Calculated properties

1. aqueous cleavage of the Si-N bond of Si(SiH3)2(NH2)-NHSiH3 (a cluster model of silicon-rich nitride) by water (helped by H3PO4), 3 further explicit waters, etchant at 1 mol/L, associative path: LC-ωPBE-D3(BJ)/SMD//B3LYP-D4 (remark: this method missed its lab check; probably overstates the barrier, as another protonated group would leave first; ωB97M-V's Si-N barriers are far below those from measured etch rates) Δ‡G at 25 °C (greatest increase from the reactants or any preceding local minimum) 40.5 kJ mol⁻¹, log10(k_Eyring/s⁻¹) per bond at 25 °C with 1 mol/L etchant 5.7